* gas-phase reaction Ru(CH2CHCH2)2(cod) → Ru(cod) + CH2CHCH2CH2CHCH2, cod: 1,5-cyclooctadiene: CCSD(T)//PBE0-D3(BJ) (remark: not checked against measurements) 298 K enthalpy of reaction 297.7 kJ mol⁻¹
* gas-phase oxidative addition Ru(chd)(CO)2 + SiH2Cl2 → RuH(SiHCl2)(chd)(CO)2, chd: 1,3-cyclohexadiene: PW6B95-D3(BJ)//ωB97X-D3(BJ) (remark: the same calculation in ωB97M-V missed its lab check on transition metals' reaction enthalpies; a species has a lower, rearranged form; the bond is only partly broken in the product) H(products) − H(reactants) at 298 K -119.4 kJ mol⁻¹
* the gas-phase reaction Cd(OEt)2 → Cd(OH)(OEt) + C2H4: ωB97M(2)//PBE0-D3(BJ) (remark: not checked against measurements) molar enthalpy of reaction, Δ_rH_m, at 298 K 52.2 kJ mol⁻¹
* the gas-phase reaction V(NHMe)4 → VH(NHMe)3 + HN=CH2: r2SCAN-D4//PBE0-D3(BJ) (remark: not checked against measurements) molar enthalpy of reaction, Δ_rH_m, at 298 K 215.5 kJ mol⁻¹
* gas-phase reaction CH3CH2SH + SiH(OSiH3)3 → H2 + Si(OSiH3)3(SCH2CH3), second reactant: a molecular model of a hydride; surface modeled: silica: PW6B95-D3(BJ)//ωB97X-D3(BJ) (remark: not checked against measurements) H(products) − H(reactants) at 298 K -54.9 kJ mol⁻¹
* gas-phase reaction P(OEt)3 + H2O → P(OH)(OEt)2 + EtOH: PBE0-D3(BJ) (remark: not checked against measurements) molar enthalpy of reaction, Δ_rH_m, at 298 K 9.4 kJ mol⁻¹, ΔS(298 K, 1 bar) for the reaction 28 J/(mol K)
* gas-phase reaction SiMe2(NMe2)2 + H2O → SiMe2(NMe2)(OH) + HNMe2: ωB97M-V//PBE0-D3(BJ) (remark: not checked against measurements) molar enthalpy of reaction, Δ_rH_m, at 298 K -42.3 kJ mol⁻¹, ΔG (298 K, 1 bar) -51 kJ mol⁻¹, ΔG (500 K, 1 bar) -58 kJ mol⁻¹, ΔG (700 K, 1 bar) -66 kJ mol⁻¹
* the gas-phase abstraction MoBr4 + SiH3 → MoBr3 + SiH3Br: r2SCAN-D4//ωB97X-D3(BJ) (remark: the same calculation in ωB97M-V missed its lab check on transition metals' reaction enthalpies) H(products) − H(reactants) at 298 K -78.6 kJ mol⁻¹
* exchange reaction RhH(CO)4(g) + SiH2Cl2(g) → RhCl(CO)4(g) + SiH3Cl(g): PW6B95-D3(BJ)//ωB97X-D3(BJ) (remark: not checked against measurements) H(products) − H(reactants) at 298 K 85.3 kJ mol⁻¹
* gas-phase reaction W(NMe2)6 → WH(NMe2)5 + MeN=CH2: ωB97M-V//PBE0-D3(BJ) (remark: not checked against measurements) molar enthalpy of reaction, Δ_rH_m, at 298 K 162.8 kJ mol⁻¹, ΔG (298 K, 1 bar) 95 kJ mol⁻¹, ΔG (500 K, 1 bar) 50 kJ mol⁻¹, ΔG (700 K, 1 bar) 7 kJ mol⁻¹
* the gas-phase reaction Zn(NEtMe)2 + NH3 → Zn(NH2)(NEtMe) + HNEtMe: ωB97M(2)//PBE0-D3(BJ) (remark: not checked against measurements) molar enthalpy of reaction, Δ_rH_m, at 298 K -0.8 kJ mol⁻¹
* protolytic elimination of CH4 from SiH(CH3)3 + CH3OH to form SiH(CH3)2(OCH3) in the gas phase: PW6B95-D3(BJ)//ωB97X-D3(BJ) H(products) − H(reactants) at 298 K -107.1 kJ mol⁻¹
* gas-phase reaction HF + Si(O)(OSiH3)2 → SiF(OH)(OSiH3)2, second reactant: a molecular model of a silanone, which is an Si=O; surface modeled: silica: PW6B95-D3(BJ)//ωB97X-D3(BJ) (remark: not checked against measurements) H(products) − H(reactants) at 298 K -335.5 kJ mol⁻¹
* gas-phase reaction NH3 + SiCl(OSiH3)3 → HCl + Si(NH2)(OSiH3)3, second reactant: a molecular model of a chloride; surface modeled: silica: ωB97M-V//ωB97X-D3(BJ) (remark: not checked against measurements) H(products) − H(reactants) at 298 K 28.9 kJ mol⁻¹, ΔG_rxn (100 °C, 1 bar) 32.1 kJ mol⁻¹, ΔG_rxn (200 °C, 1 bar) 32.3 kJ mol⁻¹, ΔG_rxn (300 °C, 1 bar) 32.1 kJ mol⁻¹, ΔG_rxn (400 °C, 1 bar) 31.7 kJ mol⁻¹
* gas-phase reaction Al(CH3)3 + SiH3OSiOSiH3 → Al(Si(CH3)(OSiH3)2)(CH3)2, second reactant: a molecular model of a twofold Si, which is a silylene; surface modeled: silica: ωB97M-V//ωB97X-D3(BJ) (remark: not checked against measurements; the new group bends back onto the metal, which a surface may not allow) H(products) − H(reactants) at 298 K -120.6 kJ mol⁻¹, ΔG_rxn (100 °C, 1 bar) -50.8 kJ mol⁻¹, ΔG_rxn (200 °C, 1 bar) -32.0 kJ mol⁻¹, ΔG_rxn (300 °C, 1 bar) -13.4 kJ mol⁻¹, ΔG_rxn (400 °C, 1 bar) 5.1 kJ mol⁻¹
* gas-phase reaction AlCl2(NEt2) → AlCl2(NHEt) + C2H4: CCSD(T)//PBE0-D3(BJ) (remark: not checked against measurements) molar enthalpy of reaction, Δ_rH_m, at 298 K 69.3 kJ mol⁻¹